DFT results

Na2CO3 (space group C2/m), +1.5% biaxial strain in the (001) plane, other dimensions held
functional: GGA-PBEsol
electron band mass: 0.61 m₀

HfSiC2 (space group P3m1), -3% biaxial strain in the (0001) plane
functional: WC
electron band mass: 0.95 m₀